Calculated properties

amorphous ternary oxide containing indium and gallium in a mole ratio of 3 to 1, O atom (bonded to 3 In and 1 Ga; 3.44 Å from the defect) at interstitial H (charge -1; as a hydroxyl; nearest metals In at 2.4 Å, In at 2.6 Å, In at 2.8 Å, In at 2.8 Å and In at 3.5 Å) by r2SCAN meta-GGA (remark: not checked against measurements; a learned potential made the glass; it may ionize in a larger cell; metals trap two of the electrons, and in HSE06 such forms are almost never as stable as charge +1; includes a lasting rearrangement of the glass; without the cell's charged background, about 0.2 eV higher per unit of positive charge; with the core hole its sign may differ) -> initial-state O 1s binding-energy shift (relative to its element's mean in the defect-free film) 0.40 eV, initial-state O 1s binding-energy shift (relative to the same atom without the defect) 0.37 eV
amorphous ternary oxide containing indium and gallium in a mole ratio of 2 to 1, O atom (bonded to 3 In and 1 Ga; 2.60 Å from the defect) at interstitial H (charge +1; as a hydroxyl; nearest metals In at 2.6 Å, In at 2.6 Å, In at 2.8 Å, Ga at 2.8 Å and Ga at 3.0 Å) by r2SCAN meta-GGA (remark: not checked against measurements; a learned potential made the glass; without the cell's charged background, about 0.2 eV higher per unit of positive charge; with the core hole its sign may differ) -> initial-state O 1s binding-energy shift (relative to its element's mean in the defect-free film) 0.19 eV, initial-state O 1s binding-energy shift (relative to the same atom without the defect) 0.07 eV
amorphous ternary oxide containing indium and gallium in a mole ratio of 1 to 2, O atom (bonded to 3 Ga; 3.03 Å from the defect) at an O vacancy (charge 0; the missing O was bonded to 2 In and 2 Ga; nearest metals Ga at 1.5 Å, In at 1.8 Å, In at 2.2 Å, Ga at 2.5 Å and Ga at 3.7 Å) by r2SCAN meta-GGA (remark: not checked against measurements; a learned potential made the glass; with the core hole its sign may differ) -> initial-state O 1s binding-energy shift (relative to its element's mean in the defect-free film) 0.03 eV, initial-state O 1s binding-energy shift (relative to the same atom without the defect) -0.19 eV
amorphous In-Ga-Zn oxide (In:Ga:Zn = 1:3:6), O atom (bonded to 2 Ga and 2 Zn; 2.96 Å from the defect) at interstitial H (charge +1; as a hydroxyl; nearest metals Zn at 2.3 Å, Zn at 2.4 Å, Zn at 2.5 Å, Zn at 2.6 Å and In at 2.8 Å) by r2SCAN meta-GGA (remark: not checked against measurements; a learned potential made the glass; includes a lasting rearrangement of the glass; without the cell's charged background, about 0.2 eV higher per unit of positive charge; with the core hole its sign may differ) -> initial-state O 1s binding-energy shift (relative to its element's mean in the defect-free film) 0.73 eV, initial-state O 1s binding-energy shift (relative to the same atom without the defect) -0.10 eV